Q: What does MVS give for a (101)-oriented tetragonal MgSc2Pd3 surface in P4/mmm, tetragonal (9.3 Å thick)?
A: The work function Φ is 3.40 eV.

Task: estimate the DFT (r2SCAN) result for tetragonal Ag3Hg2In3Te8 in P-4, tetragonal.
Answer: V/N 34.4 Å³/atom